Pb4STe3 (space group C2/m, no. 12) by WC (remark: doubtful: it includes the strain energy of another functional's geometry) → formation enthalpy -0.4 eV/atom
Al2Ga3InN6 (space group P31m, no. 157) by HSE06 → formation enthalpy -0.8 eV/atom
Ag2Rh2CaSr3N2 (space group Fmmm, no. 69) by HSE06 → formation enthalpy -0.5 eV/atom
Sn2Pb2TeS3 (space group P4/mmm, no. 123) by MS1 → formation enthalpy -0.3 eV/atom